Simulation summary

Calculations on a threefold-coordinated As with a dangling bond (bonded to one Al, one Ga and one In) near the interface of Al2O3 on As-terminated (001) In0.5Ga0.5As (1.1 Å into the In0.5Ga0.5As from interface 1, the upper As-terminated (001) face of In0.5Ga0.5As against Al2O3, total charge 0, reaction: As-H + H2O → As-OH + H2) with DFT-r2SCAN (remark: one path at one site in one model; an end point may not be fully relaxed; may include a change elsewhere in the stack; more than one step, with one saddle converged; not checked against measurements) yield an energy of the transition state with respect to a lone neutral passivated site and a free H2O molecule of 1.82 eV. With RPBE, we obtain for a dangling bond of Si3≡Si• type near the Si(001)/HfSiO4 interface (0.5 Å into the Si from interface 2, the lower (001) face of Si against HfSiO4, total charge 0, reaction: Si-Cl + H2O → Si-OH + HCl) (remark: one path at one site in one model; more than one step, with one saddle converged; not checked against measurements) an energy of the transition state with respect to a lone neutral passivated site and a free H2O molecule of 1.48 eV.